Calculated properties

Compound	Symmetry	Method	Remark	Result
Ir2HgGa intermetallic	Fm-3m, no. 225	TM	-	heat of formation 0.13 eV/atom
NiAg2CuSn2 intermetallic	Immm, no. 71	PBEsol	-	lattice parameter a 3.955 Å; b-axis length 4.180 Å; cell parameter along the c axis 12.62 Å; density 9.161 g/cm³; mean NN distance 2.647 Å
TiCu3Al intermetallic	Cmcm, no. 63	HSE06	-	heat of formation -0.22 eV/atom
CoNi3Ag4 intermetallic	R3m, no. 160	PBEsol	-	net spin moment 0.38 Bohr magnetons per atom
BaAg2MnTe4 (barium silver manganese telluride)	I222, no. 23	WC	doubtful: it includes the strain energy of another functional's geometry	heat of formation -0.39 eV/atom
Pb2GeBr6	R-3m, no. 166	r²SCAN+rVV10	-	heat of formation -1.05 eV/atom
PZT 50/50	P4/mmm, no. 123	MACE-MPA-0+D3(BJ) (machine-learned potential)	-	volume 13.5 Å3/atom
orthorhombic CHN	-	r²SCAN+D3(BJ)	-	electron effective mass m* 0.96 mₑ
T′-lanthanum cuprate	-	r²SCAN-L	-	D(E) averaged from about 0.2 eV below to about 0.2 eV above E_F 0.120 states/eV per atom
MoReTe4 (molybdenum rhenium telluride)	P21/m, no. 11	LDA	doubtful: it includes the strain energy of another functional's geometry	heat of formation -0.13 eV/atom
LiAgGa2Se4 (lithium silver gallium selenide)	I-4, no. 82	MACE-MPA-0 (machine-learned potential)	-	C44 23.70 GPa; VRH Poisson's ratio 0.310; aggregate compressional wave velocity V_P 3.567 km/s; transverse acoustic velocity v_T in polycrystalline form 1.871 km/s; Debye temperature derived from elastic moduli 213.0 K
NaGaAs (sodium gallium arsenide)	C2/m, no. 12	PBEsol	-	D(E) averaged from about 0.2 eV below to about 0.2 eV above E_F 0.101 states/eV per atom